TaSeO5 (P1, No. 1) by r2SCAN → electron mass (at 20° from a) 0.67 m_e, electron mass (at 4° from [1−11]) 1.7 m_e, electron mass (at 6° from [111]) 3.4 m_e
RbSr2Cr2F11 (I4/mmm, No. 139) by r²SCAN+U → energy of formation -3.52 eV per atom
barium fluorogermanate (R-3m, No. 166) by r²SCAN shifted to the HSE06 gap → onset of direct absorption at 1 per μm 9.12 eV, calculated onset above band gap 0.47 eV, onset of direct absorption at 10 per μm 9.65 eV, direct absorption at 589 nm 0.00 per μm, efficiency of an ideal solar cell 0.5 μm thick by direct absorption 0.0 %
Ti3Au4Al2 (P-3m1, No. 164) by r2SCAN → bulk modulus 145 GPa